First-principles data

Within DFT (LDA), the (100) surface of Rh2O3(II)-type Fe2O3 (film thickness 3.4 Å) (remark: doubtful: it includes the strain energy of another functional's geometry) is found to have a surface energy σ of 0.9 J/m^2. Measurements on Fe2O3 (haematite, R-3c) find a mean surface energy of 1.357 J/m² (surface free energy in vacuo).